HISS gives a (0001)-cut slab of Ir<sub>2</sub>In<sub>3</sub> (about 11 Å thick, with Cd for the outermost In) a DOS within ~0.2 eV of E<sub>F</sub> of 0.308 states/eV per atom. r²SCAN predicts that a vanadium atom occupying a Hf lattice site in a sheet of HfTaS2Se2 (substituted fraction x = 1/6) has a total spin moment m<sub>s</sub> of the cell of 1.053 Bohr magnetons and a maximum spin magnetic moment on a single atom of 2.097 Bohr magnetons. HISS predicts that Zr<sub>2</sub>NbTe<sub>6</sub> (C2/m) has a calculated energy band gap of 0.00 eV. r²SCAN gives Fe<sub>3</sub>CoPt<sub>4</sub>Ni<sub>6</sub> (Pm) a magnetic moment per atom of 1.17 μB per atom. GGA-PBEsol gives TiPd<sub>2</sub>O<sub>6</sub> (P-31m) a calculated energy band gap of 0.73 eV. HSE03+SOC predicts that a Li<sub>2</sub>HgHF<sub>6</sub>(100) slab (C2/m) (11.2 Å film) (remark: doubtful: the gap is so narrow that the bands may be crossed or inverted) has a calculated energy band gap of 0.05 eV. GGA-PBEsol predicts that a neutral Ru-on-Zr antisite (11-fold site) in ZrRuSi (Cc) (36-atom cell, from the pure elements) has a defect formation energy of 2.16 eV. AM05 gives a platinum dopant on a rhodium site (site 2 of 4) in Ca<sub>3</sub>Rh<sub>8</sub>In (R3m) (1 in 32) a DOS within ~0.4 eV of E<sub>F</sub> of 1.062 states/eV per atom.